AlInGa2Zn2O8 in C2/m | PBE | formation energy referenced to the Imma phases of InGaZnO₄ and AlGaZnO₄: 16.74 meV/atom